PET-OMAD-S (machine-learned potential) run on CsCl-type IrAl, +1.5% [001] uniaxial strain finished: strain energy E_s = 2.095 meV per atom, uniaxial stress σ (positive in tension) = 3.222 GPa
PBEsol run on InGaO3 (space group P6_1, no. 169), -2% [0001] uniaxial strain finished: strain energy E_s = 1.554 meV per atom, uniaxial stress σ (positive in tension) = -1.435 GPa